DFT results

Task: estimate the GGA-PBEsol result for a (010)-oriented slab of Nb2As3P (roughly 8 angstroms thick, using the ordered phase's crystallographic axes, outermost arsenic atoms replaced by antimony) (remark: doubtful: the cells may differ in a second way, such as a distortion that only some of them made, so their differences needn't come from the stated change).
Answer: substituent–host nearest-neighbor distance in the film 2.560 Å